Simulation summary

- tetragonal MgTi2Pt3 in P4/mmm: r2SCAN closest Ti–Pt contact distance 2.73 Å, closest Mg–Pt contact distance 2.78 Å
- tetragonal RbTlAg2Cl5 in P4/mmm: r2SCAN+rVV10 closest Ag–Cl contact distance 2.51 Å, closest Tl–Cl contact distance 3.23 Å, closest Rb–Cl contact distance 3.55 Å
- trigonal Hf8Zn2C3N3 in P-3m1: r2SCAN closest Hf–C contact distance 2.21 Å, closest Hf–N contact distance 2.25 Å, closest Hf–Zn contact distance 2.90 Å
- monoclinic Rb2Cd3Cl8 in C2/m: r2SCAN+rVV10 closest Cd–Cl contact distance 2.60 Å, closest Rb–Cl contact distance 3.18 Å
- hexagonal Tb5NiPb3 in P63/mcm: r2SCAN closest Tb–Ni contact distance 2.75 Å, closest Tb–Pb contact distance 3.18 Å
- tetragonal Sc5CSe4 in I4/m: r2SCAN closest Sc–C contact distance 2.26 Å, closest Sc–Se contact distance 2.69 Å
- Li3PaTi2Te6 in C2/m: r2SCAN+rVV10 closest Ti–Te contact distance 2.81 Å, closest Li–Te contact distance 2.88 Å, closest Pa–Te contact distance 3.00 Å
- hexagonal BaInSi in P63/mmc: r2SCAN closest In–Si contact distance 2.66 Å, closest Ba–Si contact distance 3.49 Å, closest Ba–In contact distance 3.52 Å
- monoclinic Ba2Ir2Ge2B in C2/m: r2SCAN closest Ir–B contact distance 1.94 Å, closest Ir–Ge contact distance 2.46 Å, closest Ba–B contact distance 3.07 Å
- Ca2Ag3Ga2 in C2/m: r2SCAN closest Ag–Ga contact distance 2.69 Å, closest Ca–Ga contact distance 3.09 Å
- LiTi2I6 in P-1: r2SCAN+U+rVV10 closest Ti–I contact distance 2.70 Å, closest Li–I contact distance 2.84 Å
- KTlNiF6 in P-31c: r2SCAN+U closest Ni–F contact distance 2.01 Å, closest Tl–F contact distance 2.18 Å, closest K–F contact distance 2.66 Å